α-Dy₂S₃; r2SCAN; shear modulus of elasticity 42 GPa; Young's modulus 108 GPa
HfTe₂ (space group No. 186); optB88-vdW; crystal density 7.61 g cm⁻³; DOS at the Fermi level 0.26 per eV per atom
spinel Li₂MoO₄(100) surface; r2SCAN; ionization potential (IP) 7.72 eV
crystal of silicon grown at 700 °C with boron impurities at a density of 10^20.04 cm⁻³; r2SCAN (remark: an upper limit); log10(compensating charge concentration [cm^-3]) 12